Computed values

Formula & Space group & Case & Method & Remark & Result \\
\hline
monoclinic Al4 Ca1 Pt1 & P2$_1$/m & - & WC & - & density of states within about 0.4 eV of the Fermi level 0.320 states/eV per atom \\
tetragonal Ir2 Pt1 & I4/mmm & Ni dopant on a Pt site, 1 in 9 & DFT-HSE06 & doubtful: it includes the strain energy of another functional's geometry & substitution energy -0.48 eV \\
In3 Pt1 Sn2 Y3 & - & thin (10$\bar{1}$0)-oriented layer, about 13 Å thick (on the ordered crystal's own axes), with Pb for the outermost Sn & DFT-r2SCAN & - & work function 3.46 eV \\
WCr2PtN & P4/mmm & neutral Pt vacancy, 40-atom cell & DFT-PBEsol & - & density of states within about 0.4 eV of the Fermi level 0.878 states/eV per atom; net spin moment of the cell 0.000 μB; largest spin moment on one atom 1.567 μB \\
cubic C1 Hf2 Rh6(111) slab & Fm$\bar{3}$m & 18.3 Å film & DFT-PBEsol & - & computed band gap 0.00 eV \\
SnSiGe2 & Imm2 & (110) surface, 11.8 Å film, hydrogen-capped & DFT-r2SCAN & - & surface energy relative to the bulk and H2 molecules 0.313 J/m² \\
vanadium dioxide(R) & - & (110) surface, 6.4 Å film & DFT-PBEsol & - & net moment 0.32 μB per atom \\
monoclinic Ag1 Se3 Sr1 Y1 & C2/m & - & DD-RSH-CAM & - & computed widest gap near the Fermi level 1.770 eV; computed gap between filled and empty levels 1.770 eV \\
antimony trisulfide & - & neutral S vacancy (site 2 of 3) in a sheet, 30-atom cell, S-rich & DFT (LDA) & doubtful: it includes the strain energy of another functional's geometry & defect formation energy 1.06 eV \\
BaPd2Ag4 & I4/mmm & (100) surface, 3.5 Å film & r2SCAN+SOC & - & work function 4.57 eV \\
celestine (strontium sulfate) & Pnma & (001) surface, 3.4 Å film & DFT-PBEsol & - & computed band gap 4.62 eV \\
BaCoRhGe2 & I-4m2 & (100) surface, 6.1 Å film & DFT-PBEsol & - & density of states within about 0.2 eV of the Fermi level 0.587 states/eV per atom \\
monoclinic Au1 Sb1 Te1(110) slab & C2/c & 4.2 Å film & HSE12 & - & ionization potential 5.01 eV \\
orthorhombic Ag1 H1 S1 & Aem2 & 2D slab, 1 layer & rev-vdW-DF2 & - & ionization potential 5.38 eV \\
triclinic Ga1 In7 S2 Se6 & P1 & neutral Ga interstitial, 32-atom cell & HSE06+D3(BJ) & - & computed widest gap near the Fermi level 1.355 eV; computed gap between filled and empty levels 0.000 eV \\
orthorhombic Au3 Ba2 Ge1 & Pmm2 & - & DFT-HSE06 & - & density of states within about 0.4 eV of the Fermi level 0.418 states/eV per atom \\